Simulation summary

With r2SCAN+rVV10, we obtain for Ag2SnTeS2 (space group Imm2, #44) a mean atomic volume of 26.7 Å³/atom.